Calculated properties

| Compound | Symmetry | Case | Theory | Remark | W_sep(with Al) − W_sep(pure) per Al atom for rigid cleavage [eV] | Ideal cleavage strength (rigid separation, estimated at the opening where the r2SCAN stress peaks) [GPa] | Relative change in peak traction compared with the pure crystal, estimated at the r2SCAN peak opening [%] |
|---|---|---|---|---|---|---|---|
| rhodium (Rh) | Fm-3m | cleavage fracture on a (111) plane decorated with Al_Rh substitutional defects, Al coverage 4.0 atoms nm⁻² or 1 per 4 primitive 1×1 cells, no net cell charge, cleavage through a 2.19 Å interlayer gap | r2SCAN+rVV10 on r2SCAN geometries | not checked against measurements | -0.14 | 36.5 | -1.5 |